Simulation summary

When gaseous SiH2I2 (name: diiodosilane) is calculated with r2SCAN-D4//ωB97X-D3(BJ) (remark: not checked against measurements), the adiabatic IP (cation undergoes rearrangement) is 9.17 eV, the adiabatic electron affinity (AEA) is 1.34 eV and the anion VDE is 2.58 eV. We ran r2SCAN-D4//ωB97X-D3(BJ) on gaseous BF3(NCMe) (name: (acetonitrile)trifluoroboron) (remark: not checked against measurements) and found that its adiabatic ionization energy (AIE) with the cation as a loose complex of fragments is 11.64 eV, its adiabatic electron affinity (AEA) is 0.85 eV and its anion VDE is 2.56 eV. We ran ωB97M-V//ωB97X-D3(BJ) on gaseous ZrCl(OEt) (name: chloro(ethoxo)zirconium) (remark: not checked against measurements; a ground state's spin is unsure) and found that its adiabatic ionization potential is 6.32 eV, its EA (vertical) is 0.95 eV and its adiabatic electron affinity (AEA) is 1.12 eV. We ran B2GP-PLYP-D3(BJ)//ωB97X-D3(BJ) on gaseous PtCl4 (name: platinum tetrachloride) (remark: not checked against measurements; a ground state's spin is unsure) and found that its adiabatic IP (cation undergoes rearrangement) is 10.64 eV. We ran PBE0-D3(BJ)//ωB97X-D3(BJ) on gaseous ZnMe(iPr) (name: isopropyl(methyl)zinc) (remark: not checked against measurements) and found that its adiabatic ionization potential is 7.85 eV. We ran ωB97M-V//ωB97X-D3(BJ) on gaseous AsCl2(OEt) (name: dichloro(ethoxy)arsine) (remark: not checked against measurements; the ion is at best metastable) and found that its adiabatic ionization potential is 9.86 eV. When gaseous Pt(CO)2(OH2) (name: aquadicarbonylplatinum) is calculated with B2GP-PLYP-D3(BJ)//ωB97X-D3(BJ) (remark: not checked against measurements; a structure keeps a stray imaginary mode), the adiabatic ionization potential is 8.09 eV. We ran CCSD(T)//ωB97X-D3(BJ) on gaseous SiN (name: silicon mononitride) and found that its adiabatic ionization potential is 9.98 eV and its adiabatic electron affinity (AEA) is 3.11 eV. We ran r2SCAN-D4//ωB97X-D3(BJ) on gaseous WF5(NEt2) (name: (diethylamido)pentafluorotungsten) (remark: not checked against measurements; the ion is at best metastable) and found that its adiabatic ionization potential is 8.77 eV. We ran ωB97M-V//ωB97X-D3(BJ) on gaseous Co(NMe2) (name: (dimethylamido)cobalt) (remark: not checked against measurements; a ground state's spin is unsure; spin-contaminated) and found that its adiabatic ionization potential is 6.74 eV, its EA (vertical) is 0.70 eV and its adiabatic electron affinity (AEA) is 0.90 eV. When gaseous GeH2Br2 (name: dibromogermane) is calculated with ωB97M-V//ωB97X-D3(BJ) (remark: not checked against measurements), the adiabatic ionization potential is 10.07 eV, the adiabatic electron affinity (AEA) is 1.27 eV and the anion VDE is 3.01 eV. We ran r2SCAN-D4//ωB97X-D3(BJ) on gaseous MoCl5(SMe2) (name: pentachloro(dimethyl sulfide)molybdenum) (remark: not checked against measurements; a ground state's spin is unsure) and found that its adiabatic ionization potential is 8.20 eV. When gaseous InCl(dmae) (name: chloro(2-dimethylaminoethoxo)indium) is calculated with ωB97M-V//ωB97X-D3(BJ) (remark: not checked against measurements), the adiabatic ionization potential is 6.51 eV. We ran CCSD(T)//ωB97X-D3(BJ) on gaseous RuMeF3 (name: trifluoro(methyl)ruthenium) (remark: not checked against measurements; a ground state's spin is unsure; lacks the spin-orbit correction) and found that its adiabatic IP (cation undergoes rearrangement) is 9.98 eV. When gaseous SiOF (name: fluorooxosilicon) is calculated with ωB97M-V//ωB97X-D3(BJ), the adiabatic ionization potential is 10.07 eV. When gaseous GeCl2(NEt2) (name: dichloro(diethylamido)germanium) is calculated with B2GP-PLYP-D3(BJ)//ωB97X-D3(BJ) (remark: not checked against measurements; the ion is at best metastable), the adiabatic ionization potential is 7.14 eV. We ran CCSD(T)//ωB97X-D3(BJ) on gaseous AlEt2 (name: diethylaluminium) and found that its adiabatic ionization potential is 6.07 eV. When gaseous FeO(OH) (name: hydroxooxoiron) is calculated with r2SCAN-D4//ωB97X-D3(BJ) (remark: not checked against measurements; the double hybrid and the other functionals disagree; a ground state's spin is unsure), the adiabatic ionization potential is 9.18 eV. When gaseous Co(OAc)2 (name: bis(acetato)cobalt) is calculated with B2GP-PLYP-D3(BJ)//ωB97X-D3(BJ) (remark: not checked against measurements; an electronic state is unsure), the adiabatic ionization potential is 8.86 eV. We ran r2SCAN-D4//ωB97X-D3(BJ) on gaseous CF3NO (name: trifluoronitrosomethane) and found that its adiabatic ionization potential is 9.54 eV. When gaseous CCl2CCl is calculated with ωB97M-V//ωB97X-D3(BJ) (remark: not checked against measurements), the adiabatic ionization potential is 8.68 eV. We ran PBE0-D3(BJ)//ωB97X-D3(BJ) on gaseous AlMe2(NEt2) (name: (diethylamido)dimethylaluminium) (remark: not checked against measurements) and found that its adiabatic ionization potential is 7.24 eV. We ran ωB97M-V//ωB97X-D3(BJ) on gaseous SnCl(OtBu) (name: (tert-butoxo)chlorotin) (remark: not checked against measurements) and found that its adiabatic ionization potential is 8.94 eV. When gaseous CuF2 (name: copper difluoride) is calculated with B2GP-PLYP-D3(BJ)//ωB97X-D3(BJ) (remark: not checked against measurements; a ground state's spin is unsure), the adiabatic ionization potential is 13.60 eV. When gaseous Fe(CO)3(NCMe) (name: (acetonitrile)tricarbonyliron) is calculated with r2SCAN-D4//ωB97X-D3(BJ) (remark: not checked against measurements; a ground state's spin is unsure), the adiabatic ionization potential is 7.00 eV. We ran B2GP-PLYP-D3(BJ)//ωB97X-D3(BJ) on gaseous Sn(NEtMe)2 (name: bis(ethylmethylamido)tin) (remark: not checked against measurements) and found that its adiabatic ionization potential is 6.96 eV, its EA (vertical) is 0.02 eV, its adiabatic electron affinity (AEA) is 0.39 eV and its anion VDE is 0.65 eV. We ran ωB97M-V//ωB97X-D3(BJ) on gaseous GaMe(StBu) (name: (tert-butanethiolato)(methyl)gallium) (remark: not checked against measurements) and found that its adiabatic ionization potential is 6.05 eV. When gaseous SF2Br (name: bromodifluorosulfur) is calculated with CCSD(T)//ωB97X-D3(BJ), the adiabatic ionization potential is 7.97 eV. When gaseous ZnEt(NMe3) (name: ethyl(trimethylamine)zinc) is calculated with ωB97M-V//ωB97X-D3(BJ) (remark: not checked against measurements), the adiabatic ionization potential is 4.63 eV. When gaseous chd (name: 1,3-cyclohexadiene) is calculated with r2SCAN-D4//ωB97X-D3(BJ), the adiabatic ionization potential is 7.72 eV. When gaseous MoCl4(NEtMe) (name: tetrachloro(ethylmethylamido)molybdenum) is calculated with PBE0-D3(BJ)//ωB97X-D3(BJ) (remark: not checked against measurements; the ion is at best metastable), the adiabatic ionization potential is 8.20 eV. We ran B2GP-PLYP-D3(BJ)//ωB97X-D3(BJ) on gaseous SnCl3(OEt) (name: trichloro(ethoxo)tin) (remark: not checked against measurements; the ion is at best metastable) and found that its adiabatic ionization potential is 9.88 eV.